Simulation summary

Crystal & Space group & Theory & Result \\
\hline
Y$_{2}$CuZn$_{3}$ & Pmm2 & r2SCAN meta-GGA & product of resistivity and electron mean free path along the least favourable axis 15.0 ×10⁻¹⁶ Ω m² \\
CaZnAl$_{3}$ & I$\bar{4}$m2 & r2SCAN meta-GGA & product of resistivity and electron mean free path along the least favourable axis 50.0 ×10⁻¹⁶ Ω m² \\
Mn2RhPt5 & Pbam & r2SCAN meta-GGA & product of resistivity and electron mean free path along the least favourable axis 9.50 ×10⁻¹⁶ Ω m²; spin polarization of the current 15 % \\
Sr2Mg7 & R-3m & r2SCAN meta-GGA & product of resistivity and electron mean free path along the least favourable axis 22.3 ×10⁻¹⁶ Ω m² \\
ScZnAl & P$\bar{6}$m2 & r2SCAN meta-GGA & product of resistivity and electron mean free path along the least favourable axis 12.4 ×10⁻¹⁶ Ω m² \\
Fe4IrGa & P4/mmm & r2SCAN meta-GGA & product of resistivity and electron mean free path along the least favourable axis 15.8 ×10⁻¹⁶ Ω m²; spin polarization of the current 67 % \\
NbPd6Pt2 & C2/m & r2SCAN meta-GGA & product of resistivity and electron mean free path along the least favourable axis 16.7 ×10⁻¹⁶ Ω m² \\
PdCu2 & I4/mmm & r2SCAN meta-GGA & product of resistivity and electron mean free path along the least favourable axis 10.7 ×10⁻¹⁶ Ω m² \\
ScPt$_{4}$Al$_{3}$ & R$\bar{3}$m & r2SCAN meta-GGA & product of resistivity and electron mean free path along the least favourable axis 19.2 ×10⁻¹⁶ Ω m² \\
Ca$_{2}$Au$_{2}$Ga$_{3}$ & C2/m & r2SCAN meta-GGA & product of resistivity and electron mean free path along the least favourable axis 21.5 ×10⁻¹⁶ Ω m² \\
CaScSb & P4/nmm & r²SCAN+rVV10 & product of resistivity and electron mean free path along the least favourable axis 197 ×10⁻¹⁶ Ω m² \\
MnNi$_{2}$PdN & P4/mmm & r2SCAN meta-GGA & product of resistivity and electron mean free path along the least favourable axis 11.8 ×10⁻¹⁶ Ω m²; spin polarization of the current 6 % \\
Sc$_{4}$Ni$_{2}$Rh & R$\bar{3}$m & r2SCAN meta-GGA & product of resistivity and electron mean free path along the least favourable axis 18.8 ×10⁻¹⁶ Ω m² \\
CaMg$_{5}$Rh$_{6}$ & Immm & r2SCAN meta-GGA & product of resistivity and electron mean free path along the least favourable axis 11.5 ×10⁻¹⁶ Ω m² \\
La$_{6}$P$_{5}$Se & C2/m & r²SCAN+rVV10 & product of resistivity and electron mean free path along the least favourable axis 42.1 ×10⁻¹⁶ Ω m² \\
ScZrAu$_{6}$ & Pmm2 & r2SCAN meta-GGA & product of resistivity and electron mean free path along the least favourable axis 21.6 ×10⁻¹⁶ Ω m² \\
CuTaS$_{2}$ & P6$_{3}$mc & r2SCAN meta-GGA & product of resistivity and electron mean free path along the least favourable axis 751 ×10⁻¹⁶ Ω m² \\
YInAl & P-6m2 & r2SCAN meta-GGA & product of resistivity and electron mean free path along the least favourable axis 21.4 ×10⁻¹⁶ Ω m² \\
AgGa2Se4 & I-4 & r²SCAN+rVV10 & product of resistivity and electron mean free path along the least favourable axis 38.4 ×10⁻¹⁶ Ω m²; spin polarization of the current -30 % \\
CaY$_{2}$Ga$_{2}$ & P4/mbm & r2SCAN meta-GGA & product of resistivity and electron mean free path along the least favourable axis 53.9 ×10⁻¹⁶ Ω m²; spin polarization of the current 13 % \\
MgPd$_{6}$Si$_{4}$ & P$\bar{6}$m2 & r2SCAN meta-GGA & product of resistivity and electron mean free path along the least favourable axis 19.9 ×10⁻¹⁶ Ω m² \\
Cu$_{3}$Zn$_{4}$ & P6$_{3}$/m & r2SCAN meta-GGA & product of resistivity and electron mean free path along the least favourable axis 9.34 ×10⁻¹⁶ Ω m² \\
LaNi$_{2}$GaSn & P4/nmm & r2SCAN meta-GGA & product of resistivity and electron mean free path along the least favourable axis 19.0 ×10⁻¹⁶ Ω m² \\
AgAuZn$_{5}$ & P4/mmm & r2SCAN meta-GGA & product of resistivity and electron mean free path along the least favourable axis 9.56 ×10⁻¹⁶ Ω m² \\